DFT results

GaEt3 adsorbed on bare Ir(111), coverage 0.98 per nm², reacted: split into GaC2H5 (on Ir) and 2 × C2H5 (on Ir), 2 Ga-C bonds opened by r2SCAN+rVV10 in VASP (remark: this method missed its lab check) → E_ads for reactive adsorption from the gas phase (negative if exothermic) -3.80 eV
2,2,6,6-tetramethyl-3,5-heptanedione (enol) adsorbed on amorphous Si3N4 with 4.3 NH2 and 4.3 NH per nm², coverage 0.43 per nm², reacted: 1 of its O on 1 Si, 1 of its C on 1 N, inserted into a surface bond, and in the surface 1 Si-N bond opened by RPBE-D3//r2SCAN+rVV10 (remark: not checked against measurements; one small patch, and a learned potential made the glass; the surface is metastable, as it has a lower form; other products may be lower) → E_ads for reactive adsorption from the gas phase (negative if exothermic) -0.57 eV
CF2 on hydroxylated monoclinic HfO2(001) with 7.6 bridging OH per nm², coverage 0.95 per nm², reacted: split into CF (on Hf and O) and F (on Hf), 1 C-F bond opened by RPBE-D3//r2SCAN+rVV10 (remark: not checked against measurements; other products may be lower) → E_ads for reactive adsorption from the gas phase (negative if exothermic) -2.33 eV
SiH2Cl2(ads) on a-InGaZnO4, OH site density 6.9 /nm², coverage 0.86 per nm², reacted: split into SiH2Cl (on O) and Cl (on Ga), 1 Si-Cl bond opened by HSE06-D3//r2SCAN+rVV10 (remark: not checked against measurements; one small patch, and a learned potential made the glass; the surface is metastable, as it has a lower form; other products may be lower) → E_ads for reactive adsorption from the gas phase (negative if exothermic) -2.22 eV